Simulation summary

hydroxylated α-cristobalite SiO$_{2}$(101) (single silanols, 4.9 OH/nm²), reaction O-Ga(NMe2)2* + NH3 → O-Ga(NH2)(NMe2)* + HNMe2 (co-reactant's ligand exchange; following O-H* + Ga(NMe2)3 → O-Ga(NMe2)2* + HNMe2; the grafted Ga is bonded to one O and one OH of the surface), A$_{cell}$ = 1.63 nm² by HSE06-D3(BJ)//r²SCAN+rVV10 (remark: r2SCAN+rVV10 missed its lab check on barriers; a barrierless path may exist; a higher saddle may lie on the way; the saddle covers only a later part of the step) -> E$_{a}$ (from the adsorbed state) 0.15 eV, TS energy relative to isolated reactants -0.73 eV